Compound  Space group  Functional  Result
In6Ba2Ge3  No. 189  r²SCAN  bare Drude plasma energy 3.58 eV; lowest volume plasmon energy Ep 11.09 eV; plasmonic FOM (−Re ε/Im ε) at 633 nm 0.23; αs (opaque sample) 37 %; T_lum (film thickness 10 nm) 17 %; spectral width of the hyperbolic regime 0.00 eV
PdAg5Zn6  Immm  r²SCAN  bare Drude plasma energy 8.55 eV; lowest of the three principal unscreened plasma energies 8.06 eV; plasmonic FOM (−Re ε/Im ε) at 633 nm 7.5; αs (opaque sample) 16 %; T_lum (film thickness 10 nm) 61 %; spectral width of the hyperbolic regime 0.00 eV
Sc4AsS4  No. 87  r²SCAN  bare Drude plasma energy 2.92 eV; lowest of the three principal unscreened plasma energies 2.77 eV; lowest volume plasmon energy Ep 1.05 eV; extent of the optically clear region above the plasmon energy 0.11 eV; αs (opaque sample) 67 %; T_lum (film thickness 10 nm) 48 %
Ga4Pt3PdY2  No. 115  r²SCAN  bare Drude plasma energy 4.28 eV; lowest of the three principal unscreened plasma energies 2.63 eV; lowest volume plasmon energy Ep 14.12 eV; plasmonic FOM (−Re ε/Im ε) at 633 nm 0.68; αs (opaque sample) 37 %; T_lum (film thickness 10 nm) 37 %
ordered Sc3PSe0.5S1.5  No. 12  r²SCAN  bare Drude plasma energy 3.81 eV; lowest of the three principal unscreened plasma energies 3.11 eV; lowest volume plasmon energy Ep 1.91 eV; extent of the optically clear region above the plasmon energy 0.00 eV; αs (opaque sample) 48 %; T_lum (film thickness 10 nm) 73 %
AgNi2Mg3  No. 123  r²SCAN  bare Drude plasma energy 5.89 eV; lowest of the three principal unscreened plasma energies 5.71 eV; lowest volume plasmon energy Ep 12.42 eV; plasmonic FOM (−Re ε/Im ε) at 633 nm 0.61; αs (opaque sample) 29 %; T_lum (film thickness 10 nm) 32 %
ErCu4Cd  F-43m  r²SCAN  bare Drude plasma energy 4.80 eV; lowest volume plasmon energy Ep 10.01 eV; plasmonic FOM (−Re ε/Im ε) at 633 nm 0.42; αs (opaque sample) 38 %; T_lum (film thickness 10 nm) 23 %; average interband ε₂ between 800 and 2500 nm 31
Au4Ag2MgLa  No. 166  r²SCAN  bare Drude plasma energy 5.11 eV; lowest of the three principal unscreened plasma energies 3.79 eV; plasmonic FOM (−Re ε/Im ε) at 633 nm 0.73; αs (opaque sample) 31 %; T_lum (film thickness 10 nm) 28 %; spectral width of the hyperbolic regime 0.00 eV
CaMg5  P6/mmm  r²SCAN  bare Drude plasma energy 5.20 eV; lowest of the three principal unscreened plasma energies 5.02 eV; lowest volume plasmon energy Ep 10.13 eV; plasmonic FOM (−Re ε/Im ε) at 633 nm 1.3; αs (opaque sample) 22 %; T_lum (film thickness 10 nm) 27 %
La5Ru3Zn2  I213  r²SCAN  bare Drude plasma energy 1.49 eV; lowest volume plasmon energy Ep 11.48 eV; αs (opaque sample) 42 %; T_lum (film thickness 10 nm) 17 %; average interband ε₂ between 800 and 2500 nm 37
Ti4Ta2Nb2Mo  P-1  r²SCAN  bare Drude plasma energy 3.92 eV; lowest of the three principal unscreened plasma energies 3.62 eV; lowest volume plasmon energy Ep 9.99 eV; plasmonic FOM (−Re ε/Im ε) at 633 nm 0.24; αs (opaque sample) 36 %; T_lum (film thickness 10 nm) 27 %
Sc6CSe5  No. 12  r²SCAN  bare Drude plasma energy 3.04 eV; lowest of the three principal unscreened plasma energies 2.96 eV; lowest volume plasmon energy Ep 18.38 eV; αs (opaque sample) 64 %; T_lum (film thickness 10 nm) 70 %; spectral width of the hyperbolic regime 0.00 eV
Mg2Au  Pnma  r²SCAN  bare Drude plasma energy 7.02 eV; lowest of the three principal unscreened plasma energies 6.55 eV; lowest volume plasmon energy Ep 8.56 eV; plasmonic FOM (−Re ε/Im ε) at 633 nm 1.6; αs (opaque sample) 18 %; T_lum (film thickness 10 nm) 28 %
Sn2NiSc2  No. 12  r²SCAN  bare Drude plasma energy 2.64 eV; lowest of the three principal unscreened plasma energies 2.26 eV; lowest volume plasmon energy Ep 14.64 eV; αs (opaque sample) 49 %; T_lum (film thickness 10 nm) 29 %; spectral width of the hyperbolic regime 0.00 eV
In5PtRh4  No. 123  r²SCAN  bare Drude plasma energy 4.80 eV; lowest of the three principal unscreened plasma energies 4.50 eV; lowest volume plasmon energy Ep 11.90 eV; plasmonic FOM (−Re ε/Im ε) at 633 nm 0.09; αs (opaque sample) 43 %; T_lum (film thickness 10 nm) 36 %
CuAg2S2  No. 71  r²SCAN  bare Drude plasma energy 3.50 eV; lowest of the three principal unscreened plasma energies 1.30 eV; lowest volume plasmon energy Ep 13.11 eV; threshold photon energy ħω_ib for interband absorption 0.80 eV; αs (opaque sample) 66 %; T_lum (film thickness 10 nm) 54 %
In4NiBa  No. 63  r²SCAN  bare Drude plasma energy 4.50 eV; lowest of the three principal unscreened plasma energies 3.49 eV; lowest volume plasmon energy Ep 11.22 eV; plasmonic FOM (−Re ε/Im ε) at 633 nm 0.60; αs (opaque sample) 32 %; T_lum (film thickness 10 nm) 24 %
TaW  Pm-3m  r²SCAN  bare Drude plasma energy 8.06 eV; plasmonic FOM (−Re ε/Im ε) at 633 nm 0.22; αs (opaque sample) 36 %; T_lum (film thickness 10 nm) 29 %; average interband ε₂ between 800 and 2500 nm 19
Sc2YSiC  No. 123  r²SCAN  bare Drude plasma energy 3.11 eV; lowest volume plasmon energy Ep 0.62 eV; threshold photon energy ħω_ib for interband absorption 0.65 eV; extent of the optically clear region above the plasmon energy 0.03 eV; αs (opaque sample) 55 %; T_lum (film thickness 10 nm) 30 %
Al4ZnIr3La2  No. 115  r²SCAN  bare Drude plasma energy 4.11 eV; lowest of the three principal unscreened plasma energies 3.07 eV; lowest volume plasmon energy Ep 14.58 eV; plasmonic FOM (−Re ε/Im ε) at 633 nm 0.14; αs (opaque sample) 39 %; T_lum (film thickness 10 nm) 25 %
Al20V2Pr  No. 227  r²SCAN  bare Drude plasma energy 2.81 eV; lowest volume plasmon energy Ep 16.23 eV; plasmonic FOM (−Re ε/Im ε) at 633 nm 0.52; αs (opaque sample) 28 %; T_lum (film thickness 10 nm) 15 %; average interband ε₂ between 800 and 2500 nm 93
Ga11PdSr  No. 12  r²SCAN  bare Drude plasma energy 5.75 eV; lowest of the three principal unscreened plasma energies 5.01 eV; lowest volume plasmon energy Ep 13.43 eV; plasmonic FOM (−Re ε/Im ε) at 633 nm 0.82; αs (opaque sample) 22 %; T_lum (film thickness 10 nm) 11 %
Sc8Ru2Au  Imm2  r²SCAN  bare Drude plasma energy 1.70 eV; lowest of the three principal unscreened plasma energies 1.11 eV; lowest volume plasmon energy Ep 12.55 eV; αs (opaque sample) 48 %; T_lum (film thickness 10 nm) 24 %; spectral width of the hyperbolic regime 0.00 eV
Mg8In  I4/mmm  r²SCAN  bare Drude plasma energy 6.74 eV; lowest of the three principal unscreened plasma energies 6.60 eV; lowest volume plasmon energy Ep 11.26 eV; plasmonic FOM (−Re ε/Im ε) at 633 nm 2.6; αs (opaque sample) 12 %; T_lum (film thickness 10 nm) 21 %